[PBEsol on rescaled r2SCAN geometries] Ru (space group No. 194), complex of an interstitial O atom and a substitutional P_Ru defect, supercell size: 96 sites (remark: not checked against measurements; only an order of magnitude, with no vibrational entropy): common logarithm of the equilibrium pair formation constant at 100 °C (pairs over the product of unbound solutes, each normalised per host atom, at infinite dilution) = 19.6, common logarithm of the equilibrium pair formation constant at 400 °C (pairs over the product of unbound solutes, each normalised per host atom, at infinite dilution) = 11.3
[RPBE on rescaled r2SCAN geometries] Mo (space group No. 229), pair of substitutional tantalum (replacing molybdenum) and interstitial hydrogen atoms, supercell size: 108 sites (remark: not checked against measurements; only an order of magnitude, with no vibrational entropy): common logarithm of the equilibrium pair formation constant at 100 °C (pairs over the product of unbound solutes, each normalised per host atom, at infinite dilution) = 1.6, common logarithm of the equilibrium pair formation constant at 400 °C (pairs over the product of unbound solutes, each normalised per host atom, at infinite dilution) = 1.4